Q: What does PBEsol give for a (010) slab of MgSb2 (magnesium antimonide) (P2_1/m, No. 11) (film thickness 10.1 Å)?
A: The surface energy is 0.52 J/m².

Q: What does r²SCAN give for a (010) slab of RbInBr4 (rubidium indium bromide) (P2_1/c, No. 14) (film thickness 7.2 Å) (remark: doubtful: it includes the strain energy of another functional's geometry)?
A: The surface energy is 0.03 J/m².

Task: estimate the PBEsol result for the chalcopyrite LiGaSe2 (110) surface (film thickness 6.2 Å).
Answer: surface energy 0.47 J/m²

Task: estimate the LDA result for the (101) surface of tetragonal WSi2 (I4/mmm) (12.0 Å film) (remark: doubtful: it includes the strain energy of another functional's geometry).
Answer: surface energy 2.49 J/m²

Q: What does MACE-MPA-0 (machine-learned potential) give for a (10-11) slab of PtAs2 (platinum arsenide) (P-3m1, No. 164) (film thickness 10.5 Å)?
A: The surface energy is 0.36 J/m².

Q: What does PBEsol give for the (010) surface of RhPbBi (Ima2) (6.7 Å film)?
A: The surface energy is 0.49 J/m².

Task: estimate the SevenNet-l3i5 (machine-learned potential) result for the wurtzite BN (11-20) surface (film thickness 5.1 Å).
Answer: surface energy 1.90 J/m²

Task: estimate the WC result for the TiGeO4 (010) surface (Cmmm, No. 65) (film thickness 12.9 Å) (remark: doubtful: it includes the strain energy of another functional's geometry).
Answer: surface energy 0.93 J/m²

Task: estimate the PET-OMAD-S+D3(BJ) (machine-learned potential) result for the ordered GaAs0.6Sb0.4 (100) surface (C2, No. 5) (film thickness 14.1 Å).
Answer: surface energy 1.10 J/m²

Task: estimate the PBE result for the (001) surface of Ni2Ge (Pnma) (14.5 Å film).
Answer: surface energy 1.55 J/m²

Task: estimate the PBEsol result for the (0001) surface of SnO2 (P3221) (8.3 Å film).
Answer: surface energy 0.53 J/m²

Task: estimate the MACE-MPA-0 (machine-learned potential) result for the wolframite InNbO4 (001) surface (film thickness 7.8 Å).
Answer: surface energy 1.11 J/m²

Q: What does PBEsol give for the ordered Zr0.5Ti0.5Si2 (110) surface (C2/m, No. 12) (film thickness 3.5 Å)?
A: The surface energy is 2.14 J/m².

Q: What does vdW-DF-cx give for a (11-20) slab of MoN (molybdenum nitride) (P6_3/mmc, No. 194) (film thickness 5.7 Å) (remark: doubtful: it includes the strain energy of another functional's geometry)?
A: The surface energy is 2.92 J/m².

Task: estimate the PET-MAD-S 1.6 (machine-learned potential) result for the ordered PbSe0.2Te0.8 (100) surface (C2/m, No. 12) (film thickness 13.2 Å).
Answer: surface energy 0.33 J/m²

Q: What does SevenNet-0 (machine-learned potential) give for the ordered Ta0.5Nb0.5C (11-20) surface (P-6m2, No. 187) (film thickness 7.6 Å)?
A: The surface energy is 2.35 J/m².